DFT results

## Cl-terminated Si(110), reaction SiCl2(g) + Cl* → SiCl3* (insertion in a surface bond) at a surface Si atom, 1.25 nm² supercell
rev-vdW-DF2//r²SCAN+rVV10 results
remark: not checked against measurements; includes the strain of a crowded layer
pre-reaction adsorption energy, negative when bound: -0.33 eV
product energy referenced to the separated reactants: -0.77 eV

## (101)-oriented α-cristobalite SiO2 with 4.9 single surface silanol groups per square nanometer, etch step (*O)2TiF2 + HF(g) → (*O)TiF3 + *OH (HF breaking the Ti-O back bond; once the site has reacted with 1 HF; Ti in place of the reacting Si atom; the site also has a dative bond to *OH), cell area 1.63 nm²
rev-vdW-DF2//r²SCAN+rVV10 results
remark: not checked against measurements
initial-state adsorption energy E_ad (negative for binding): -0.66 eV
relative energy of the product (separated reactants = 0): -0.39 eV